{"compound": "Ca3CdO", "space_group": "Pm-3m", "method": "GGA-PBEsol", "calculated energy band gap [eV]": 0.0}